Simulation summary

Calculations on SmPdSn (Pnma) with r2SCAN, harmonic yield a ⟨F⟩_Sn (r²SCAN) of 126 N/m.